- cubic ScCo2Al (Pm-3m, no. 221): MACE-MPA-0 (machine-learned potential) G_VRH 75.19 GPa, VRH Young's modulus 194.0 GPa, stiffness matrix element C11 242.0 GPa, stiffness matrix element C12 110.4 GPa, stiffness matrix element C44 82.19 GPa, Γ-point frequency of the computational cell's topmost phonon branch 317.7 cm-1